Simulation summary

| Formula | Symmetry | Case | Method | Remark | Result |
|---|---|---|---|---|---|
| Ba1 Mo1 Se3 | P6₃/mmc, #194 | - | AM05 | - | density of states within about 0.2 eV of the Fermi energy 0.448 states/eV per atom; spin polarization around the Fermi energy 61.12 %; largest on-site spin moment 1.140 Bohr magnetons |
| CrFe5Al4 | P4/mmm | +2.25% uniaxial strain along [001] | PBEsol | doubtful | density of states within about 0.2 eV of the Fermi energy 1.020 states/eV per atom; spin polarization around the Fermi energy -50.60 % |
| BaLa2Pt | R-3m | - | PBEsol | - | density of states within about 0.2 eV of the Fermi energy 1.277 states/eV per atom; mean magnitude of the group velocity on the Fermi surface 2.196 10⁵ m/s; G_H 7.65 GPa; VRH-averaged elastic modulus E 20.36 GPa; elastic constant C11 36.83 GPa; elastic constant C12 16.32 GPa |
| Ni2 Sb2 Sm1 | I4/mmm, #139 | - | LDA | not the ground state | density of states within about 0.2 eV of the Fermi energy 3.191 states/eV per atom; spin polarization around the Fermi energy 85.17 %; largest on-site spin moment 5.602 Bohr magnetons |
| Pd2 Pt1 Tl1 | P4/mmm, #123 | biaxially strained by +0.8% in the (001) plane | PBEsol | - | density of states within about 0.2 eV of the Fermi energy 0.852 states/eV per atom; mean magnitude of the group velocity on the Fermi surface 3.387 10⁵ m/s; E(ε) − E(0) 0.468 meV per atom; mean biaxial stress (tension positive) 0.881 GPa |
| Nb2GaC | R-3m | - | r²SCAN+SOC | - | density of states within about 0.2 eV of the Fermi energy 0.429 states/eV per atom; mean magnitude of the group velocity on the Fermi surface 5.003 10⁵ m/s |
| Pt2NiCu2Al5 | Cm | - | HSEsol | - | density of states within about 0.2 eV of the Fermi energy 0.222 states/eV per atom |
| Ti2WB2 | P4/mbm | - | HSE06 | - | density of states within about 0.2 eV of the Fermi energy 0.329 states/eV per atom; G_H 190.1 GPa; VRH-averaged elastic modulus E 455.5 GPa; elastic constant C11 529.6 GPa; elastic constant C12 131.3 GPa; elastic constant C13 126.0 GPa |
| Ga1 Ni2 Pt1 Sc4 | R-3m, #166 | - | HSE06 | - | density of states within about 0.2 eV of the Fermi energy 0.494 states/eV per atom; G_H 47.31 GPa; VRH-averaged elastic modulus E 124.5 GPa; elastic constant C11 180.0 GPa; elastic constant C12 85.09 GPa; elastic constant C13 75.84 GPa |
| Ag4 Ca3 In2 | C2/m, #12 | +2.4% [100] uniaxial strain, lateral dimensions fixed | PBEsol | - | density of states within about 0.2 eV of the Fermi energy 0.581 states/eV per atom; E(ε) − E(0) 2.757 meV per atom; uniaxial stress (tension positive) 1.467 GPa |
| Ga1 Ni1 Zn2 | P6₃/mmc, #194 | - | HSE06 | - | density of states within about 0.2 eV of the Fermi energy 0.193 states/eV per atom |
| Ge1 Ni2 Si3 V2 | P4mm, #99 | - | r2SCAN | - | density of states within about 0.2 eV of the Fermi energy 0.627 states/eV per atom |